## AgAu4Mn in #123
GGA-PBEsol results
remark: not the ground state
lowest optical phonon frequency at Γ (imaginary shown as negative): 60.45 cm^-1

## Sn3Hf2Se10 in #12
r2SCAN+D3(BJ) results
lowest optical phonon frequency at Γ (imaginary shown as negative): 22.29 cm^-1

## Cu2ThBa2Se5 in #12
SevenNet-0 (machine-learned potential) results
lowest optical phonon frequency at Γ (imaginary shown as negative): 36.98 cm^-1

## Hf2TaC2N in P3m1
MACE-MPA-0 (machine-learned potential) results
lowest optical phonon frequency at Γ (imaginary shown as negative): 79.31 cm^-1

## Co2HfB2 in #139
GGA-PBEsol results
lowest optical phonon frequency at Γ (imaginary shown as negative): 174.8 cm^-1

## ZnCd4Te5 in #8
bond-order (force field) results
lowest optical phonon frequency at Γ (imaginary shown as negative): 52.84 cm^-1

## Y2AsSb in #194
PET-MAD-S 1.6 (machine-learned potential) results
lowest optical phonon frequency at Γ (imaginary shown as negative): 66.66 cm^-1

## In2YBa in #123
GGA-PBEsol results
lowest optical phonon frequency at Γ (imaginary shown as negative): 70.56 cm^-1

## Zn12CoMg in #12
SevenNet-l3i5 (machine-learned potential) results
lowest optical phonon frequency at Γ (imaginary shown as negative): 57.48 cm^-1

## Ga3PAsSb in #36
GGA-PBEsol results
lowest optical phonon frequency at Γ (imaginary shown as negative): 39.52 cm^-1

## Co4ZrGe6 in #121
GGA-PBEsol results
lowest optical phonon frequency at Γ (imaginary shown as negative): 86.18 cm^-1

## Ag2SrLi2P2 in #166
PET-MAD-S 1.6 (machine-learned potential) results
lowest optical phonon frequency at Γ (imaginary shown as negative): 67.52 cm^-1

## FeNb2 in #140
GGA-PBEsol results
lowest optical phonon frequency at Γ (imaginary shown as negative): 113.3 cm^-1

## Ca2Mg4Zn in R-3m
PET-MAD-S 1.6 (machine-learned potential) results
lowest optical phonon frequency at Γ (imaginary shown as negative): 52.58 cm^-1

## Cd5Se4Te in #82
GGA-PBEsol results
lowest optical phonon frequency at Γ (imaginary shown as negative): 43.17 cm^-1

## Co6Ti2B in #225
GGA-PBEsol results
lowest optical phonon frequency at Γ (imaginary shown as negative): 159.0 cm^-1

## V4Mo3 in R-3m
GGA-PBEsol results
lowest optical phonon frequency at Γ (imaginary shown as negative): 171.4 cm^-1

## CuAuLa2 in #31
SevenNet-l3i5 (machine-learned potential) results
lowest optical phonon frequency at Γ (imaginary shown as negative): 39.33 cm^-1

## ZrTi2SnSe8 in C2/m
rVV10 results
lowest optical phonon frequency at Γ (imaginary shown as negative): -77.23 cm^-1

## Ga4BAs4Sb in #160
PET-OMat-S (machine-learned potential) results
lowest optical phonon frequency at Γ (imaginary shown as negative): 37.88 cm^-1

## Cu2NiFe in #99
GGA-PBEsol results
lowest optical phonon frequency at Γ (imaginary shown as negative): 142.2 cm^-1

## InIr4Y5 in #123
PET-OMAD-S (machine-learned potential) results
lowest optical phonon frequency at Γ (imaginary shown as negative): 38.82 cm^-1

## GaPd2Y2 in #127
PET-OMAD-S (machine-learned potential) results
lowest optical phonon frequency at Γ (imaginary shown as negative): 41.99 cm^-1

## AlZr4As in #124
GGA-PBEsol results
lowest optical phonon frequency at Γ (imaginary shown as negative): 113.6 cm^-1

## PtCo4Ir in #164
GGA-PBEsol results
lowest optical phonon frequency at Γ (imaginary shown as negative): 54.20 cm^-1

## Ga3In2NiY3 in #189
MACE-MPA-0 (machine-learned potential) results
lowest optical phonon frequency at Γ (imaginary shown as negative): 69.28 cm^-1

## BaIr2Sn2 in Fddd
GGA-PBEsol results
lowest optical phonon frequency at Γ (imaginary shown as negative): 20.00 cm^-1

## In2La4O in #139
GGA-PBEsol results
lowest optical phonon frequency at Γ (imaginary shown as negative): 52.83 cm^-1

## Cr2W in #194
GGA-PBEsol results
lowest optical phonon frequency at Γ (imaginary shown as negative): 67.56 cm^-1

## Ta3Hf2 in #12
PET-OMat-S (machine-learned potential) results
lowest optical phonon frequency at Γ (imaginary shown as negative): 36.15 cm^-1

## CuAgSb in #139
GGA-PBEsol results
lowest optical phonon frequency at Γ (imaginary shown as negative): 62.40 cm^-1

## HgZnSe2 in Cm
Stillinger-Weber (force field) results
lowest optical phonon frequency at Γ (imaginary shown as negative): 50.95 cm^-1